First-principles data

Formula; Symmetry; Method; Result; measured
Sc2Pd3Ga2; C2/m; DFT-r2SCAN; "states at the Fermi level per eV per atom of its element (Sc 3d) 0.80; states at the Fermi level per eV per atom of its element (Pd 4d) 0.17; states at the Fermi level per eV per atom of its element (Ga 4s) 0.057; states at the Fermi level per eV per atom of its element (Ga 4p) 0.38"; -
LiBeBO3; P-1; DFT-r2SCAN; "mean Bader basin volume (Li) 3.0 Å³; mean Bader basin volume (Be) 1.4 Å³; mean Bader basin volume (B) 1.5 Å³; mean Bader basin volume (O) 14.9 Å³"; -
Nb5Te4; I4/m; DFT-r2SCAN; "reflectance (450 nm) 42 %; reflectance (550 nm) 48 %; reflectance (633 nm) 49 %; reflectance (650 nm) 49 %"; -
Eu4OI6; #186; r²SCAN+rVV10; "nearest neighbours (Eu–O) 2.35 Å; nearest neighbours (Eu–I) 3.27 Å"; -
Cs2LiScCl6; #166; DFT-HSE06; theoretical band gap 5.41 eV; -
La12ScAl3; #123; DFT-r2SCAN; "electrons per atom (filled shells, La 5d) 2.4; band centre from the Fermi level (filled shells, La 5d) -1.02 eV; electrons per atom (filled shells, La 4f) 0.1; band centre from the Fermi level (filled shells, La 4f) -0.71 eV; electrons per atom (filled shells, Sc 3d) 1.5; band centre from the Fermi level (filled shells, Sc 3d) -0.68 eV"; -
Ru4RhAl5; #123; DFT-r2SCAN; "states at the Fermi level per eV per atom of its element (Ru 4d) 1.27; states at the Fermi level per eV per atom of its element (Rh 4d) 0.33; states at the Fermi level per eV per atom of its element (Al 3p) 0.15"; -
Ca2MgIr3Si4; P-4m2; DFT-r2SCAN; energy of formation -0.75 eV/atom; -
Zr7Co2Rh2; #44; DFT-r2SCAN; volume 19.0 Å³/atom; -
Fe2Pd6B; #225; DFT-r2SCAN; "nearest neighbours (Pd–B) 2.04 Å; nearest neighbours (Fe–Pd) 2.81 Å"; -
RbSe2IO8; C2/m; DFT-r2SCAN; mean electron mass 0.78 m_e; -
MnTe2 (manganese ditelluride); #164; r²SCAN+rVV10; "log moment slope with log volume 0.51; hydrostatic bulk modulus 33.9 GPa"; MnTe2 (pyrite, Pa-3): bulk modulus 32.4 GPa